Relaxed structures from a DFT study of interstitial O near the interface of SiO2 on Si(001) under 1.5% biaxial tension

They can include metastable forms and reference structures, such as a clean host or a free molecule. Learned potentials proposed many of the starting structures, and made any amorphous part.

A periodic cell (H6O70Si133), relaxed in HSE06:
209
Lattice="11.0519 0 0 0 11.0519 0 0.5807 0.1501 29.684" pbc="T T T"
O 2.868 8.276 0.226
O 8.453 2.703 0.278
Si 1.308 1.285 0.698
Si 4.527 4.122 0.705
Si 1.711 7.178 0.666
Si 3.982 9.414 0.69
Si 7.376 1.545 0.779
Si 9.574 3.789 0.837
Si 7.598 7.491 0.805
Si 9.312 9.232 0.764
Si 2.91 5.47 1.867
Si 8.458 5.571 1.96
Si 0.107 8.303 1.987
Si 5.681 8.311 1.961
Si 2.832 11.041 1.978
Si 5.79 2.749 2.09
Si 8.442 10.986 2.102
Si 0.057 2.631 2.16
Si 4.279 1.364 3.313
Si 1.525 4.122 3.296
Si 4.31 6.848 3.268
Si 7.102 4.2 3.39
Si 9.863 6.862 3.359
Si 1.471 9.681 3.36
Si 6.959 9.695 3.399
Si 9.79 1.272 3.501
Si 2.906 8.255 4.616
Si 2.904 2.757 4.657
Si 8.435 2.762 4.729
Si 0.178 5.492 4.696
Si 5.658 5.526 4.698
Si 8.411 8.268 4.656
Si 5.616 11.069 4.732
Si 0.145 10.997 4.793
Si 1.529 1.381 6.042
Si 4.276 4.138 6.023
Si 9.839 4.123 6.048
Si 1.546 6.895 6.016
Si 7.042 6.909 6.032
Si 4.246 9.644 6.019
Si 7.021 1.4 6.051
Si 9.775 9.623 6.06
Si 0.149 2.745 7.397
Si 5.651 2.776 7.38
Si 2.909 5.522 7.378
Si 8.432 5.511 7.354
Si 5.649 8.292 7.368
Si 11.187 8.254 7.361
Si 2.887 11.036 7.368
Si 8.408 11.048 7.379
Si 4.265 1.386 8.689
Si 9.797 1.371 8.734
Si 1.53 4.133 8.721
Si 7.049 4.149 8.714
Si 4.283 6.912 8.732
Si 9.812 6.879 8.701
Si 1.494 9.659 8.703
Si 7.013 9.683 8.719
Si 11.189 5.502 10.044
Si 8.411 8.267 10.008
Si 5.625 11.089 10.042
Si 2.918 2.758 10.057
Si 8.413 2.769 10.073
Si 5.681 5.53 10.06
Si 2.88 8.303 10.058
Si 11.181 11.03 10.063
Si 1.537 1.368 11.384
Si 6.978 1.417 11.404
Si 4.308 4.146 11.402
Si 9.812 4.15 11.411
Si 1.515 6.877 11.381
Si 7.059 6.916 11.403
Si 9.767 9.631 11.359
Si 4.242 9.731 11.389
Si 8.333 11.006 12.642
Si 11.219 2.75 12.694
Si 2.945 5.535 12.724
Si 11.123 8.21 12.686
Si 5.648 8.346 12.658
Si 5.65 2.816 12.83
Si 8.44 5.538 12.774
Si 2.885 11.086 12.805
Si 9.737 1.337 13.874
Si 1.571 4.13 14.038
Si 4.322 7 14.026
Si 1.442 9.578 13.973
Si 6.975 9.678 14.067
Si 4.266 1.442 14.209
Si 7.066 4.225 14.179
Si 9.8 6.896 14.168
Si 11.027 10.927 15.185
Si 8.515 2.717 15.328
Si 2.841 8.287 15.347
Si 11.264 5.465 15.406
Si 8.361 8.332 15.439
Si 3.086 3.049 15.543
Si 5.82 5.854 15.458
Si 5.666 11.076 15.485
O 1.046 0.91 15.871
Si 10.271 3.685 16.576
Si 7.383 1.183 16.709
Si 4.249 4.725 16.662
Si 1.794 6.654 16.712
Si 4.075 9.763 16.669
Si 9.507 9.923 16.679
Si 0.848 2.045 17.006
O 2.357 2.647 17.005
Si 6.988 7.254 17.028
O 3.029 5.694 17.224
O 8.459 11.087 17.207
H 3.172 10.689 17.408
O 5.079 4.073 17.905
H 9.851 4.066 17.941
O 6.862 2.085 17.971
O 1.021 7.299 17.999
O 10.119 9.125 17.975
Si 5.453 8.669 18.162
O 0.409 1.241 18.333
Si 6.391 3.486 18.635
O 7.618 4.564 18.663
O 9.642 6.576 18.711
Si 10.717 7.807 18.717
Si 8.066 6.132 18.878
O 6.051 9.969 18.988
O 4.864 7.657 19.322
Si 11.146 1.236 19.908
O 5.913 3.168 20.128
O 9.535 1.159 20.157
O 11.112 8.293 20.209
O 0.739 2.588 20.491
O 7.788 6.444 20.46
Si 5.772 10.555 20.478
O 0.719 10.918 20.531
O 4.819 0.802 20.554
O 3.343 2.926 20.836
Si 4.659 7.82 20.927
Si 4.833 2.356 21.006
O 7.209 11.014 21.03
O 1.727 4.99 21.128
Si 11.078 9.596 21.173
Si 8.747 0.303 21.296
Si 1.867 3.365 21.348
O 3.142 7.354 21.26
O 5.013 9.367 21.296
O 9.527 9.953 21.483
O 5.644 6.885 21.795
Si 7.119 6.246 21.925
Si 2.399 6.146 22.048
O 7.024 4.684 22.342
O 5.374 2.561 22.522
O 8.827 1.21 22.617
O 0.774 9.255 22.553
O 1.571 2.91 22.862
O 3.535 5.35 22.882
O 1.33 6.763 23.087
O 7.918 7.013 23.107
Si 6.318 3.605 23.323
H 2.025 3.311 23.609
Si 0.679 8.116 23.691
Si 8.486 1.568 24.128
O 10.199 7.832 24.063
O 7.421 2.773 24.159
O 5.409 4.407 24.396
Si 3.976 5.133 24.402
Si 8.759 7.267 24.466
O 6.829 10.615 24.562
O 9.83 1.902 24.928
O 8.028 0.243 24.993
O 2.818 4.197 25.043
O 1.442 8.61 25.01
O 4.031 6.524 25.183
O 8.948 5.857 25.262
O 8.038 8.356 25.441
O 5.459 8.676 25.601
H 2.977 10.528 25.619
Si 6.868 9.438 25.736
O 0.922 2.747 26.092
Si 2.199 9.421 26.186
Si 10.437 2.339 26.348
Si 4.527 7.564 26.304
Si 2.203 3.637 26.427
Si 9.195 5.244 26.742
O 9.588 3.663 26.788
O 3.231 8.347 26.887
O 3.33 2.709 27.089
O 5.624 4.06 27.189
O 1.117 10.045 27.223
O 6.969 10.178 27.177
O 10.454 1.085 27.39
O 1.795 4.875 27.372
O 10.44 6.066 27.415
O 5.415 6.725 27.378
O 5.492 1.37 27.497
O 7.811 5.47 27.553
Si 4.785 2.794 27.767
Si 6.233 5.408 27.871
Si 6.27 0.144 28.228
Si 11.198 10.913 28.188
Si 0.662 5.568 28.297
O 10.135 9.898 28.885
O 1.421 6.769 29.065
H 7.886 7.415 29.055
O 5.205 10.307 29.064
O 7.363 0.858 29.184
O 4.582 3.118 29.34
O 11.118 4.46 29.306
O 0.988 0.454 29.429
H 2.537 2.39 29.482
O 6.02 5.303 29.478

A periodic cell (H6O70Si133, charge -1, net moment 1 μB), relaxed in HSE06:
209
Lattice="11.0519 0 0 0 11.0519 0 0.5807 0.1501 29.684" pbc="T T T"
O 2.832 8.341 0.215
O 8.424 2.78 0.314
Si 1.669 7.247 0.642
Si 1.319 1.28 0.723
Si 4.466 4.246 0.738
Si 9.294 9.289 0.742
Si 3.963 9.473 0.659
Si 7.321 1.649 0.808
Si 7.592 7.53 0.781
Si 9.561 3.846 0.858
Si 2.87 5.568 1.896
Si 5.667 8.354 1.927
Si 2.851 0.027 2.009
Si 8.445 5.626 1.973
Si 0.079 8.362 1.984
Si 5.741 2.841 2.106
Si 8.408 11.045 2.077
Si 0.051 2.659 2.15
Si 4.282 1.408 3.331
Si 1.512 4.156 3.292
Si 4.299 6.915 3.274
Si 7.083 4.258 3.401
Si 9.86 6.904 3.362
Si 1.464 9.718 3.363
Si 6.949 9.728 3.376
Si 9.773 1.305 3.488
Si 2.896 8.297 4.626
Si 8.399 8.302 4.646
Si 5.62 0.044 4.729
Si 2.891 2.789 4.658
Si 8.419 2.793 4.719
Si 0.168 5.518 4.693
Si 5.64 5.574 4.703
Si 0.128 11.029 4.786
Si 1.52 1.404 6.037
Si 7.024 1.417 6.047
Si 9.831 4.143 6.04
Si 4.271 4.162 6.019
Si 1.545 6.912 6.011
Si 7.038 6.94 6.031
Si 4.246 9.674 6.02
Si 9.769 9.643 6.052
Si 8.425 5.527 7.345
Si 11.181 8.264 7.35
Si 5.646 2.787 7.369
Si 11.192 2.759 7.391
Si 2.904 5.534 7.375
Si 5.645 8.311 7.368
Si 2.881 11.056 7.364
Si 8.406 11.061 7.374
Si 4.268 1.391 8.684
Si 9.799 1.372 8.727
Si 1.53 4.135 8.714
Si 7.051 4.149 8.7
Si 4.287 6.914 8.722
Si 9.814 6.882 8.691
Si 1.495 9.66 8.689
Si 7.019 9.688 8.717
Si 5.682 5.52 10.046
Si 11.187 5.498 10.033
Si 2.88 8.298 10.042
Si 8.415 8.263 10.002
Si 11.183 11.023 10.05
Si 5.628 11.085 10.036
Si 2.917 2.754 10.051
Si 8.411 2.761 10.06
Si 1.544 1.348 11.371
Si 6.99 1.402 11.399
Si 4.317 4.129 11.392
Si 9.817 4.131 11.394
Si 1.524 6.863 11.365
Si 7.066 6.893 11.385
Si 9.781 9.618 11.352
Si 4.248 9.713 11.373
Si 5.649 8.313 12.633
Si 8.35 10.989 12.637
Si 11.22 2.723 12.677
Si 2.949 5.513 12.707
Si 11.141 8.192 12.675
Si 5.654 2.787 12.821
Si 8.444 5.507 12.755
Si 2.891 11.059 12.789
Si 9.759 1.309 13.882
Si 1.583 4.09 14.011
Si 4.329 6.966 14.009
Si 1.466 9.55 13.972
Si 6.987 9.632 14.031
Si 9.819 6.856 14.134
Si 4.274 1.396 14.196
Si 7.078 4.185 14.165
Si 11.04 10.878 15.19
Si 8.519 2.679 15.331
Si 2.869 8.254 15.348
Si 11.277 5.42 15.374
Si 5.818 5.801 15.43
Si 8.368 8.273 15.39
Si 3.083 2.998 15.524
Si 5.671 11.006 15.453
O 1.047 0.811 15.956
Si 10.293 3.641 16.554
Si 4.255 4.662 16.64
Si 9.509 9.845 16.643
Si 7.383 1.098 16.667
Si 1.811 6.6 16.677
Si 4.125 9.693 16.699
Si 0.85 2.001 17.035
O 2.359 2.605 16.987
Si 7.016 7.178 16.969
O 3.042 5.64 17.196
O 8.472 11.019 17.167
H 3.229 10.629 17.433
O 6.8 1.945 17.928
O 5.064 3.979 17.875
H 9.933 4.036 17.93
O 10.119 9.04 17.931
O 1.03 7.233 17.957
Si 5.55 8.602 18.172
O 0.385 1.295 18.402
O 7.65 4.406 18.424
Si 6.393 3.375 18.569
O 9.652 6.487 18.641
Si 8.09 5.965 18.743
Si 10.72 7.723 18.676
O 6.173 9.896 18.982
O 5.021 7.571 19.334
Si 11.174 1.215 19.991
O 5.979 3.099 20.089
O 11.139 8.208 20.154
O 9.579 1.166 20.312
O 7.743 6.106 20.307
O 4.869 0.722 20.465
Si 5.862 10.501 20.467
O 0.735 10.845 20.499
O 0.804 2.534 20.603
O 3.405 2.863 20.714
Si 4.88 2.273 20.948
Si 4.833 7.735 20.95
Si 11.097 9.508 21.128
O 7.254 11.026 21.06
O 1.859 4.939 21.201
O 3.31 7.276 21.249
O 5.137 9.298 21.289
Si 8.8 0.225 21.402
Si 1.993 3.311 21.377
O 9.537 9.837 21.394
Si 7.235 5.99 21.843
O 5.843 6.824 21.812
Si 2.57 6.102 22.091
O 7 4.473 22.363
O 5.336 2.43 22.486
O 0.8 9.172 22.498
O 8.932 0.944 22.817
O 8.35 6.627 22.788
O 1.846 2.83 22.902
O 3.724 5.337 22.915
O 1.539 6.76 23.13
Si 6.304 3.397 23.364
H 2.229 3.339 23.623
Si 0.778 8.076 23.69
O 10.352 7.657 24.082
O 7.322 2.456 24.178
Si 8.829 7.166 24.246
Si 8.293 1.147 24.292
O 5.434 4.224 24.453
Si 4.128 5.168 24.464
O 7.86 8.349 24.636
O 7.559 10.858 24.75
O 1.506 8.7 24.971
O 2.844 4.37 25.079
O 4.382 6.597 25.144
O 9.553 1.567 25.224
O 8.877 5.864 25.253
H 2.983 10.659 25.575
O 5.733 8.892 25.706
Si 7.285 9.551 25.777
O 0.809 2.843 25.877
Si 2.286 9.499 26.139
Si 4.772 7.747 26.247
Si 2.067 3.735 26.346
Si 10.386 2.322 26.36
Si 9.122 5.259 26.724
O 3.378 8.443 26.748
O 8.489 8.904 26.718
O 9.572 3.683 26.761
O 3.13 2.814 27.124
O 6.905 10.599 27.099
O 5.385 4.247 27.228
O 1.214 10.066 27.239
O 1.616 4.955 27.288
O 5.49 6.898 27.447
O 10.661 1.205 27.528
O 10.304 6.117 27.471
O 5.298 1.568 27.62
O 7.737 5.392 27.551
Si 4.573 2.972 27.82
Si 6.173 5.51 27.896
Si 6.166 0.334 28.221
Si 11.296 10.918 28.218
Si 0.564 5.644 28.288
O 10.177 9.937 28.882
O 1.382 6.824 29.048
H 7.9 7.419 29.036
O 5.157 10.405 29.063
O 7.226 1.036 29.242
O 11.104 4.532 29.343
H 2.473 2.363 29.444
O 4.371 3.326 29.391
O 1.069 0.327 29.538
O 5.998 5.384 29.517

A periodic cell (H6O70Si133, charge -1, net moment 1 μB), relaxed in HSE06:
209
Lattice="11.0519 0 0 0 11.0519 0 0.5807 0.1501 29.684" pbc="T T T"
O 2.865 8.298 0.232
O 8.438 2.73 0.283
Si 1.299 1.277 0.696
Si 7.349 1.57 0.747
Si 1.702 7.208 0.662
Si 9.305 9.256 0.735
Si 4.001 9.427 0.659
Si 9.569 3.809 0.827
Si 4.505 4.152 0.755
Si 7.595 7.505 0.794
Si 2.899 5.51 1.888
Si 8.454 5.589 1.955
Si 0.097 8.332 1.979
Si 5.68 8.323 1.956
Si 2.85 11.054 1.962
Si 0.056 2.648 2.148
Si 5.78 2.757 2.1
Si 8.426 11.008 2.072
Si 4.28 1.369 3.318
Si 1.52 4.137 3.296
Si 4.309 6.873 3.278
Si 1.476 9.7 3.347
Si 7.1 4.213 3.386
Si 9.863 6.879 3.351
Si 6.961 9.709 3.386
Si 9.783 1.285 3.481
Si 2.904 8.275 4.618
Si 8.412 8.282 4.648
Si 2.902 2.767 4.653
Si 8.435 2.772 4.721
Si 0.174 5.505 4.693
Si 5.658 5.538 4.697
Si 5.62 11.074 4.731
Si 0.143 11.012 4.778
Si 1.527 1.39 6.036
Si 7.025 1.407 6.046
Si 4.278 4.145 6.019
Si 9.839 4.131 6.044
Si 1.548 6.904 6.011
Si 7.045 6.919 6.028
Si 4.249 9.654 6.021
Si 9.78 9.633 6.051
Si 0.151 2.752 7.393
Si 5.654 2.781 7.375
Si 2.911 5.528 7.374
Si 8.434 5.518 7.351
Si 5.652 8.297 7.368
Si 11.189 8.261 7.356
Si 2.887 11.046 7.365
Si 8.412 11.054 7.373
Si 4.27 1.389 8.688
Si 9.802 1.374 8.731
Si 1.535 4.136 8.718
Si 7.053 4.151 8.709
Si 4.288 6.913 8.729
Si 9.817 6.883 8.698
Si 1.499 9.662 8.699
Si 7.02 9.686 8.716
Si 11.194 5.504 10.042
Si 8.417 8.268 10.007
Si 5.631 11.089 10.04
Si 2.923 2.76 10.056
Si 8.417 2.768 10.069
Si 5.686 5.529 10.057
Si 2.884 8.304 10.054
Si 11.186 11.031 10.059
Si 1.545 1.364 11.38
Si 6.987 1.415 11.405
Si 4.316 4.144 11.401
Si 9.819 4.147 11.407
Si 1.524 6.876 11.379
Si 7.066 6.911 11.399
Si 9.777 9.629 11.359
Si 4.25 9.727 11.386
Si 8.344 11.002 12.644
Si 11.226 2.744 12.691
Si 2.953 5.532 12.723
Si 11.134 8.208 12.686
Si 5.654 8.338 12.655
Si 5.658 2.812 12.83
Si 8.446 5.531 12.772
Si 2.893 11.08 12.802
Si 9.75 1.33 13.878
Si 1.581 4.121 14.033
Si 4.333 6.99 14.028
Si 1.456 9.572 13.977
Si 6.987 9.664 14.061
Si 4.275 1.431 14.206
Si 7.075 4.217 14.181
Si 9.81 6.887 14.163
Si 11.036 10.915 15.192
Si 8.524 2.708 15.332
Si 11.274 5.455 15.4
Si 2.858 8.281 15.352
Si 8.366 8.312 15.435
Si 3.092 3.037 15.541
Si 5.83 5.843 15.462
Si 5.675 11.059 15.475
O 1.049 0.886 15.901
Si 10.284 3.675 16.574
Si 7.389 1.161 16.7
Si 4.26 4.706 16.664
Si 1.806 6.641 16.707
Si 4.099 9.75 16.68
Si 9.514 9.899 16.673
Si 0.855 2.034 17.026
O 2.365 2.637 17
Si 7.003 7.234 17.032
O 3.037 5.677 17.215
O 8.469 11.068 17.192
H 3.191 10.684 17.402
O 5.082 4.044 17.903
H 9.875 4.064 17.937
O 6.85 2.049 17.955
O 1.03 7.282 17.987
O 10.128 9.099 17.961
Si 5.482 8.657 18.176
O 0.407 1.265 18.363
Si 6.398 3.452 18.63
O 7.634 4.519 18.596
O 9.654 6.551 18.689
Si 10.726 7.784 18.715
Si 8.085 6.079 18.868
O 6.091 9.946 18.998
O 4.884 7.625 19.303
Si 11.163 1.225 19.949
O 5.945 3.141 20.127
O 9.559 1.147 20.21
O 11.128 8.271 20.196
O 7.814 6.323 20.447
O 0.774 2.565 20.54
Si 5.814 10.521 20.507
O 0.745 10.889 20.517
O 4.86 0.77 20.552
O 3.378 2.895 20.796
Si 4.695 7.771 20.921
Si 4.865 2.324 21.013
O 7.25 10.986 21.046
O 1.779 4.955 21.187
O 3.177 7.314 21.247
Si 11.108 9.57 21.175
O 5.048 9.315 21.28
Si 8.78 0.282 21.363
Si 1.927 3.33 21.38
O 9.56 9.919 21.484
O 5.679 6.805 21.745
Si 7.148 6.16 21.929
Si 2.46 6.124 22.09
O 7.053 4.61 22.396
O 5.37 2.538 22.527
O 0.829 9.224 22.534
O 8.88 1.156 22.688
O 1.695 2.849 22.893
O 3.616 5.363 22.919
O 7.966 6.974 23.038
O 1.402 6.757 23.124
Si 6.342 3.521 23.38
H 2.123 3.286 23.636
Si 0.704 8.104 23.697
O 10.227 7.788 24.004
Si 8.417 1.354 24.227
O 7.382 2.621 24.208
O 5.877 10.342 24.244
O 5.438 4.348 24.441
Si 8.731 7.367 24.419
Si 4.047 5.155 24.451
O 7.931 11.06 24.878
O 9.747 1.839 25.013
O 1.42 8.633 25.027
O 2.839 4.248 25.058
O 4.152 6.541 25.226
O 8.019 8.562 25.192
O 8.878 5.988 25.305
Si 6.887 9.786 25.439
H 2.978 10.552 25.589
O 5.636 8.658 25.807
O 0.873 2.823 26.028
Si 2.221 9.443 26.178
Si 10.403 2.383 26.351
Si 2.143 3.71 26.406
Si 4.61 7.62 26.358
Si 9.138 5.314 26.746
O 9.577 3.738 26.772
O 3.244 8.371 26.871
O 6.924 10.407 27.016
O 3.224 2.794 27.156
O 1.142 10.091 27.228
O 5.564 4.084 27.26
O 1.707 4.964 27.318
O 10.511 1.177 27.463
O 10.358 6.14 27.476
O 5.312 6.715 27.534
O 5.342 1.422 27.586
O 7.76 5.483 27.58
Si 4.679 2.854 27.829
Si 6.19 5.428 27.934
Si 6.237 0.196 28.161
Si 11.21 10.94 28.189
Si 0.609 5.625 28.292
O 10.126 9.914 28.859
O 5.256 10.286 29.05
O 1.393 6.8 29.082
H 7.869 7.421 29.05
O 7.32 0.921 29.155
O 11.115 4.489 29.309
H 2.478 2.361 29.432
O 4.472 3.194 29.405
O 0.969 0.395 29.5
O 6.057 5.287 29.556

A periodic cell (H6O70Si133, charge -2), relaxed in HSE06:
209
Lattice="11.0519 0 0 0 11.0519 0 0.5807 0.1501 29.684" pbc="T T T"
O 2.803 8.406 0.192
O 8.421 2.851 0.309
Si 4.471 4.356 0.643
Si 1.645 7.305 0.612
Si 3.907 9.574 0.646
Si 1.342 1.323 0.74
Si 9.296 9.351 0.719
Si 7.292 1.733 0.787
Si 7.588 7.591 0.759
Si 9.558 3.906 0.856
Si 2.853 5.616 1.857
Si 5.648 8.425 1.877
Si 8.391 0.06 2.045
Si 8.444 5.689 1.976
Si 0.068 8.416 1.982
Si 2.824 0.063 2.068
Si 11.093 2.699 2.143
Si 5.74 2.961 2.075
Si 4.295 6.966 3.241
Si 4.289 1.488 3.312
Si 1.512 4.198 3.279
Si 6.947 9.774 3.349
Si 7.086 4.319 3.411
Si 9.861 6.956 3.367
Si 1.443 9.752 3.398
Si 9.762 1.345 3.481
Si 2.898 8.329 4.631
Si 8.393 8.352 4.646
Si 5.626 0.1 4.71
Si 2.893 2.838 4.66
Si 8.418 2.835 4.723
Si 0.171 5.558 4.692
Si 5.634 5.632 4.7
Si 0.108 11.072 4.804
Si 1.524 1.442 6.041
Si 4.276 4.205 6.026
Si 9.839 4.178 6.047
Si 1.553 6.94 6.023
Si 7.039 6.983 6.038
Si 4.258 9.718 6.015
Si 7.03 1.451 6.055
Si 9.762 9.679 6.072
Si 2.888 0.037 7.37
Si 8.406 0.041 7.398
Si 0.149 2.792 7.406
Si 5.651 2.819 7.379
Si 2.91 5.564 7.396
Si 8.429 5.561 7.354
Si 11.185 8.294 7.363
Si 5.654 8.353 7.382
Si 4.279 1.417 8.703
Si 9.814 1.397 8.748
Si 1.544 4.157 8.741
Si 7.063 4.173 8.716
Si 4.301 6.943 8.74
Si 9.824 6.905 8.712
Si 1.51 9.684 8.704
Si 7.033 9.713 8.749
Si 8.435 8.282 10.039
Si 5.635 0.052 10.065
Si 2.935 2.775 10.084
Si 8.425 2.782 10.082
Si 5.697 5.541 10.069
Si 11.198 5.518 10.062
Si 2.893 8.319 10.067
Si 11.201 11.043 10.074
Si 1.569 1.356 11.405
Si 7.006 1.416 11.422
Si 9.836 4.141 11.428
Si 4.339 4.151 11.432
Si 1.544 6.878 11.396
Si 7.083 6.902 11.419
Si 9.816 9.628 11.393
Si 4.267 9.719 11.411
Si 11.246 2.728 12.712
Si 11.184 8.201 12.733
Si 5.661 8.308 12.68
Si 8.362 10.992 12.659
Si 2.967 5.536 12.754
Si 8.462 5.513 12.795
Si 2.913 11.059 12.834
Si 5.68 2.797 12.858
Si 9.781 1.298 13.899
Si 1.615 4.093 14.053
Si 4.348 6.971 14.088
Si 1.531 9.533 14.055
Si 7.018 9.623 14.063
Si 4.31 1.389 14.233
Si 7.102 4.189 14.215
Si 9.845 6.855 14.176
Si 11.065 10.868 15.214
Si 8.565 2.675 15.359
Si 11.312 5.425 15.42
Si 8.387 8.26 15.435
Si 5.833 5.792 15.502
Si 2.959 8.288 15.494
Si 5.716 10.997 15.488
Si 3.132 2.997 15.562
O 1.074 0.86 15.898
Si 10.327 3.637 16.599
Si 7.426 1.089 16.679
Si 4.285 4.64 16.735
Si 1.843 6.6 16.748
Si 9.539 9.828 16.686
Si 4.263 9.734 16.878
Si 0.89 1.987 17.043
O 2.398 2.59 17.013
Si 7.011 7.188 17.023
O 3.041 5.597 17.248
O 8.5 11.003 17.196
H 3.318 10.71 17.488
O 6.79 1.93 17.902
O 5.053 3.952 17.99
H 9.917 4.006 17.966
O 1.028 7.189 18.026
O 10.132 8.986 17.956
O 0.46 1.193 18.366
Si 5.619 8.565 18.428
O 7.61 4.349 18.568
O 9.636 6.399 18.604
Si 6.367 3.285 18.673
Si 10.684 7.646 18.707
Si 8.06 5.925 18.75
O 4.855 7.359 19.236
O 6.334 9.511 19.522
Si 11.232 1.039 19.949
O 5.964 2.843 20.147
O 9.651 1.084 20.246
O 10.996 8.068 20.224
O 7.716 6.223 20.291
O 0.747 10.638 20.402
O 0.889 2.276 20.654
O 3.464 2.67 20.822
Si 4.553 7.554 20.843
O 7.302 0.13 20.944
O 4.899 0.458 20.975
Si 4.93 2.047 21.127
O 3.081 6.918 21.059
Si 5.919 10.184 21.101
O 4.578 9.098 21.195
Si 11.061 9.402 21.152
O 1.716 4.634 21.337
Si 8.807 0.245 21.369
Si 2.035 3.033 21.48
O 9.552 9.846 21.5
O 5.654 6.726 21.719
Si 7.103 6.029 21.774
Si 2.454 5.86 22.086
O 6.983 4.487 22.246
O 0.833 9.055 22.487
O 5.36 2.45 22.636
O 6.455 9.624 22.638
O 8.996 1.018 22.776
O 8.14 6.691 22.798
O 3.674 5.173 22.883
O 1.906 2.513 23
O 1.52 6.612 23.163
Si 6.349 3.492 23.358
H 2.318 3.023 23.701
Si 0.783 7.958 23.669
O 10.33 7.542 23.98
Si 8.296 1.263 24.207
O 7.466 2.66 24.161
Si 8.789 7.185 24.181
Si 6.814 9.566 24.21
O 5.523 4.378 24.442
Si 4.108 5.151 24.427
O 8.009 8.519 24.595
O 7.346 11.068 24.59
O 4.216 6.636 25.02
O 1.432 8.574 25.003
O 2.896 4.295 25.103
O 5.549 8.933 25.05
O 9.531 1.527 25.232
O 8.764 5.959 25.265
H 2.796 10.692 25.307
O 0.801 2.853 25.88
Si 4.771 7.855 25.961
Si 2.251 9.536 26.024
Si 10.367 2.332 26.335
Si 2.072 3.725 26.366
O 3.476 8.617 26.61
O 9.55 3.714 26.687
Si 9.078 5.28 26.699
O 5.295 4.35 27.146
O 5.624 7.031 27.105
O 3.111 2.814 27.188
O 1.235 10.119 27.174
O 1.597 4.979 27.262
O 6.89 10.352 27.322
O 10.277 6.138 27.43
O 10.656 1.242 27.525
O 5.394 1.63 27.485
O 7.704 5.388 27.547
Si 6.118 5.625 27.747
Si 4.619 2.987 27.758
Si 6.175 0.33 28.19
Si 11.337 10.966 28.186
Si 11.601 5.684 28.255
O 10.245 9.955 28.858
O 1.361 6.877 29.009
H 7.923 7.441 29.018
O 4.978 10.685 29.147
O 7.152 1.169 29.251
O 4.491 3.336 29.345
O 11.091 4.593 29.333
O 5.839 5.596 29.368
O 1.136 0.4 29.477
H 2.575 2.442 29.551
